r2SCAN meta-GGA gives SrCa₂Ni₃Ir₃ [P2] an E_form of -0.3 eV atom⁻¹.

r2SCAN meta-GGA predicts that Na₂V₂As₂O [I4/mmm] has a max. atomic moment of 1.45 Bohr magnetons, a volume magnetization μ_0M of 0.00 T, a spin polarization ratio at the Fermi energy (absolute value) of 0.00 % and an energy by which FM order is favored over the best competing order of -14 meV per magnetic atom.